Formula & Space group & Case & observed & Theory & Result \\
\hline
CrTi$_4$N$_5$ (chromium titanium nitride) & C2/m, monoclinic & - & - & DFT-r2SCAN & ρ$_{calc}$ 5.56 g/cc; energy relative to the most stable decomposition products 27 meV atom⁻¹; cohesive energy E$_c$ 6.32 eV/atom; DOS at the Fermi level 0.36 per eV per atom \\
Ru5Os3PdPt & R3m & - & - & HSE06+D3 & ρ$_{calc}$ 17.17 g/cc; energy relative to the most stable decomposition products 29 meV atom⁻¹ \\
RbTi3N4 & P63/mmc & - & - & DFT-r2SCAN & ρ$_{calc}$ 5.12 g/cc; energy relative to the most stable decomposition products 46 meV atom⁻¹; cohesive energy E$_c$ 5.71 eV/atom; DOS at the Fermi level 0.32 per eV per atom \\
Ir9Zn5GaSi3 & P4mm & - & - & DFT-r2SCAN & ρ$_{calc}$ 15.32 g/cc; energy relative to the most stable decomposition products 42 meV atom⁻¹; cohesive energy E$_c$ 5.35 eV/atom; DOS at the Fermi level 0.20 per eV per atom \\
rhombohedral BaBiO$_3$ & - & - & BaBiO3 (orthorhombic): density 7.88 g/cm³ & DFT-r2SCAN & ρ$_{calc}$ 7.90 g/cc; energy relative to the most stable decomposition products -20 meV atom⁻¹; cohesive energy E$_c$ 4.56 eV/atom \\
AgSO$_4$ & P2$_1$/m, monoclinic & - & - & DFT-r2SCAN & ρ$_{calc}$ 4.28 g/cc; energy relative to the most stable decomposition products 9 meV atom⁻¹; cohesive energy E$_c$ 3.87 eV/atom \\
TlIn$_{15}$Sn$_{16}$O$_{56}$ (thallium indium tin oxide) & R-3m, rhombohedral & - & - & DFT-r2SCAN & ρ$_{calc}$ 7.29 g/cc; energy relative to the most stable decomposition products 97 meV atom⁻¹; cohesive energy E$_c$ 4.57 eV/atom \\
CsRbBa$_3$IrTa$_3$O$_{13}$ & Amm2, orthorhombic & - & - & r²SCAN+rVV10 & ρ$_{calc}$ 8.13 g/cc; energy relative to the most stable decomposition products 2 meV atom⁻¹; cohesive energy E$_c$ 6.44 eV/atom \\
In$_2$Te$_5$ (indium telluride) & I4/m, tetragonal & - & - & r²SCAN+rVV10 & ρ$_{calc}$ 5.97 g/cc; energy relative to the most stable decomposition products -9 meV atom⁻¹; cohesive energy E$_c$ 2.85 eV/atom \\
Y$_8$Ta$_8$N$_{16}$H & P-6m2, hexagonal & no spin & - & DFT-r2SCAN & ρ$_{calc}$ 10.20 g/cc; cohesive energy E$_c$ 6.87 eV/atom; DOS at the Fermi level 0.094 per eV per atom \\
Ta2W2O11 & R-3m & - & - & r²SCAN+D4 & ρ$_{calc}$ 6.46 g/cc; energy relative to the most stable decomposition products 44 meV atom⁻¹ \\
YThCo10 & Cmmm & - & - & DFT-r2SCAN & ρ$_{calc}$ 8.94 g/cc; energy relative to the most stable decomposition products 21 meV atom⁻¹; cohesive energy E$_c$ 4.84 eV/atom; DOS at the Fermi level 0.77 per eV per atom \\
calcite-type MgCO$_3$ & - & - & density 3 g/cm³ (magnesite), cohesive energy 2725 kJ/mol (standard enthalpy of atomisation) & DFT-r2SCAN & ρ$_{calc}$ 3.02 g/cc; energy relative to the most stable decomposition products -150 meV atom⁻¹; cohesive energy E$_c$ 5.78 eV/atom \\
Li$_2$As$_7$Te$_{12}$ & Cm, monoclinic & - & - & DFT-r2SCAN & ρ$_{calc}$ 5.78 g/cc; energy relative to the most stable decomposition products 51 meV atom⁻¹; cohesive energy E$_c$ 2.52 eV/atom; DOS at the Fermi level 0.24 per eV per atom \\
TaCoGe & Pnma & - & - & DFT-r2SCAN & ρ$_{calc}$ 12.57 g/cc; energy relative to the most stable decomposition products 116 meV atom⁻¹; cohesive energy E$_c$ 5.85 eV/atom; DOS at the Fermi level 0.22 per eV per atom \\
intermetallic Na$_3$PtAu$_2$Sn$_3$ & P-62m, hexagonal & - & - & DFT-r2SCAN & ρ$_{calc}$ 8.52 g/cc; energy relative to the most stable decomposition products -7 meV atom⁻¹; cohesive energy E$_c$ 3.26 eV/atom; DOS at the Fermi level 0.32 per eV per atom \\
intermetallic Sc$_4$Os$_3$In & P4/mmm, tetragonal & - & - & DFT-r2SCAN & ρ$_{calc}$ 10.18 g/cc; energy relative to the most stable decomposition products 43 meV atom⁻¹; cohesive energy E$_c$ 5.83 eV/atom; DOS at the Fermi level 0.57 per eV per atom \\
hafnon (HfSiO$_4$) & - & - & density 6.97 g/cm³ (hafnon, calculated from X-ray cell, synthetic) & DFT-PBEsol & ρ$_{calc}$ 6.95 g/cc; energy relative to the most stable decomposition products -36 meV atom⁻¹ \\
C$_3$S$_2$ & Cmce, orthorhombic & - & - & r²SCAN+rVV10 & ρ$_{calc}$ 1.63 g/cc; energy relative to the most stable decomposition products 658 meV atom⁻¹; cohesive energy E$_c$ 5.19 eV/atom \\
CaFe$_2$WSb(PO$_4$)$_6$ & P1, triclinic & - & - & r²SCAN+U & ρ$_{calc}$ 3.78 g/cc; energy relative to the most stable decomposition products 2 meV atom⁻¹ \\
Sr3Ir8Ge7Si & P4mm & - & - & DFT-r2SCAN & ρ$_{calc}$ 10.53 g/cc; energy relative to the most stable decomposition products 75 meV atom⁻¹; cohesive energy E$_c$ 5.57 eV/atom; DOS at the Fermi level 0.32 per eV per atom \\
intermetallic CsTi$_3$Bi$_5$ & P6/mmm, hexagonal & - & - & r²SCAN+rVV10 & ρ$_{calc}$ 8.07 g/cc; energy relative to the most stable decomposition products -46 meV atom⁻¹; cohesive energy E$_c$ 3.53 eV/atom; DOS at the Fermi level 0.51 per eV per atom \\
ScHfN$_2$ (scandium hafnium nitride) & I4$_1$/amd, tetragonal & - & - & DFT-r2SCAN & ρ$_{calc}$ 9.14 g/cc; energy relative to the most stable decomposition products -7 meV atom⁻¹; cohesive energy E$_c$ 7.11 eV/atom; DOS at the Fermi level 0.22 per eV per atom \\
ScHf3P2S4 & R-3m & - & - & r²SCAN+rVV10 & ρ$_{calc}$ 6.20 g/cc; energy relative to the most stable decomposition products 52 meV atom⁻¹; cohesive energy E$_c$ 6.07 eV/atom; DOS at the Fermi level 0.18 per eV per atom \\
RaAc$_{11}$Sb$_4$Te$_8$ & P-3m1, trigonal & - & - & r²SCAN+rVV10 & ρ$_{calc}$ 7.64 g/cc; energy relative to the most stable decomposition products 15 meV atom⁻¹; cohesive energy E$_c$ 4.85 eV/atom; DOS at the Fermi level 0.48 per eV per atom \\
intermetallic CoNi$_2$ & P6$_3$/mmc, hexagonal & - & - & DFT-r2SCAN & ρ$_{calc}$ 9.22 g/cc; energy relative to the most stable decomposition products 24 meV atom⁻¹; cohesive energy E$_c$ 4.67 eV/atom; DOS at the Fermi level 1.16 per eV per atom \\
intermetallic Pt$_2$AgAu$_3$ & Cmcm, orthorhombic & - & - & r²SCAN+D4 & ρ$_{calc}$ 17.97 g/cc; energy relative to the most stable decomposition products 108 meV atom⁻¹; DOS at the Fermi level 0.39 per eV per atom \\
Ba3Nb4O13 & P4/mmm & - & - & DFT-r2SCAN & ρ$_{calc}$ 4.92 g/cc; cohesive energy E$_c$ 6.48 eV/atom \\
Ti6AlSnO & Pmn21 & - & - & DFT-r2SCAN & ρ$_{calc}$ 5.32 g/cc; energy relative to the most stable decomposition products 1 meV atom⁻¹; cohesive energy E$_c$ 5.13 eV/atom; DOS at the Fermi level 0.69 per eV per atom \\
intermetallic Y$_6$Co$_2$Zn & Immm, orthorhombic & - & - & DFT-r2SCAN & ρ$_{calc}$ 5.32 g/cc; energy relative to the most stable decomposition products 20 meV atom⁻¹; cohesive energy E$_c$ 4.08 eV/atom; DOS at the Fermi level 0.78 per eV per atom \\
Ba$_8$Ta$_{16}$O$_{31}$ (barium tantalum oxide) & I4/mmm, tetragonal & - & - & DFT-r2SCAN & ρ$_{calc}$ 9.93 g/cc; energy relative to the most stable decomposition products 38 meV atom⁻¹; cohesive energy E$_c$ 7.07 eV/atom; DOS at the Fermi level 0.15 per eV per atom \\
BeAu2O4 & Fddd & - & - & r²SCAN+rVV10 & ρ$_{calc}$ 9.93 g/cc; energy relative to the most stable decomposition products 187 meV atom⁻¹; cohesive energy E$_c$ 4.08 eV/atom \\